Simulation summary

r²SCAN run on BaCaZnSn in No. 216 finished: 5p-projected electron count per Sn site in the occupied bands = 4.2, tin 5p band centre (filled states only, valence band top at zero) = -1.30 eV
r2SCAN+rVV10 run on Au2SiTe4 in No. 121 finished: bare intraband plasma frequency ħω_p = 2.56 eV, lowest bare plasma energy over all polarisations = 2.39 eV, lowest-energy plasmon = 14.51 eV, α_s (opaque sample) = 57 %, luminous transmittance of a 10 nm thick film = 63 %, width of the hyperbolic frequency range = 0.00 eV
r²SCAN run on NiZn3 in Pm-3m finished: real part of the dielectric constant at a wavelength of 633 nm = 1.4, imaginary part of the dielectric function at 633 nm = 13
r2SCAN+rVV10 run on Sr3Au4Sb2 in C2/m finished: antimony electric field gradient (V_zz) = -21.4 ×10²¹ V/m², antimony electric field gradient (EFG) asymmetry parameter = 0.35, magnitude of C_Q(Sb) = 281 MHz, highest Sb NQR frequency = 82.3 MHz
r2SCAN+U run on Cs2AlPu3O12 in No. 12 finished: mean net atomic charge of Cs from Bader analysis = 0.91 e, mean net atomic charge of Al from Bader analysis = 2.60 e, mean net atomic charge of Pu from Bader analysis = 2.76 e, mean net atomic charge of O from Bader analysis = -1.06 e
r2SCAN+rVV10 run on NaTlS3 in No. 8 finished: energy separation ΔE to the next valence band = 0.89 eV
r²SCAN run on AlIrF6 in No. 148 finished: effective mass of holes in the a–b plane = 30 m_0, effective mass of holes in the c direction = 14 m_0
r2SCAN shifted to the HSE06 gap run on Ag2MnSiS4 in No. 121 finished: n(0) = 2.37, high-frequency dielectric constant = 5.64, RI at 589 nm = 2.51, double refraction at long wavelengths = 0.064, double refraction for 589 nm light = 0.067, direct absorption onset at α = 1 μm⁻¹ = 2.74 eV
HSE run on Rb2ZrSi3O9 in P63/m finished: theoretical bandgap = 6.7 eV
r²SCAN run on Ba2CrN3 in No. 2 finished: second-order elastic constant C24 = -2.2 GPa, second-order elastic constant C25 = 6.3 GPa, second-order elastic constant C26 = 8.6 GPa, second-order elastic constant C34 = 15.1 GPa, second-order elastic constant C35 = -7.9 GPa, second-order elastic constant C36 = 0.9 GPa
r²SCAN run on TmZnSn2 in No. 129 (remark: 4f levels left out) finished: theoretical bandgap = 0.0 eV
r²SCAN run on Cu5Si2S7 in No. 5 finished: silicon electric field gradient (V_zz) = 2.63 ×10²¹ V/m², silicon electric field gradient (EFG) asymmetry parameter = 0.11
r²SCAN run on Sc4C2ON in No. 119 finished: d_NN(Sc–N) = 2.24 Å, d_NN(Sc–C) = 2.28 Å, d_NN(Sc–O) = 2.28 Å
r2SCAN+rVV10 run on LaSnTe in I4/mmm finished: volume = 31 Å³/atom
r²SCAN run on Fe4CoRhSi2 in P-4m2 finished: cobalt electric field gradient (V_zz) = -0.20 ×10²¹ V/m², cobalt electric field gradient (EFG) asymmetry parameter = 0.00, magnitude of C_Q(Co) = 2.02 MHz, highest Co NQR frequency = 0.433 MHz, rhodium electric field gradient (V_zz) = 0.20 ×10²¹ V/m², rhodium electric field gradient (EFG) asymmetry parameter = 0.00
r²SCAN run on YbNi4B in No. 191 finished: 2p-projected electron count per B site in the occupied bands = 2.6, B 2p-band center vs. E_F (occupied states) = -4.43 eV